We ran DFT (PBEsol) on V₂NiSi₂ in C2/m, #12 and found that its Debye temperature from elastic wave velocities is 543.5 K.
When BaSrCa₂Cu₂N₂ in Amm2, #38 is calculated with r2SCAN meta-GGA, the Debye temperature from elastic wave velocities is 294.8 K.
We ran DFT (PBEsol) on Sc₆Ru₅Co in Immm, #71 and found that its Debye temperature from elastic wave velocities is 379.2 K.
We ran DFT (PBEsol) on Pb₃CdSnTe₅ in Cm, #8 (remark: doubtful: it relaxed to a cell whose proportions differ from the given one's by over 8%) and found that its Debye temperature from elastic wave velocities is 170.4 K.
We ran DFT (PBEsol) on MoIr₅ in C2/m, #12 and found that its Debye temperature from elastic wave velocities is 459.1 K.
When Ba₃In₄Ge₂ in C2/m, #12 is calculated with DFT (PBEsol), the Debye temperature from elastic wave velocities is 184.8 K.
We ran HSE06 hybrid DFT on ZnSiP₂ in C2, #5 and found that its Debye temperature from elastic wave velocities is 508.6 K. Measurements on ZnSiP2 (I-42d) find a Debye temperature of 445.2 K (calorimetric, extrapolated to 0 K).
When Ca₄AuSnN₂ in Amm2, #38 is calculated with DFT (PBEsol), the Debye temperature from elastic wave velocities is 300.8 K.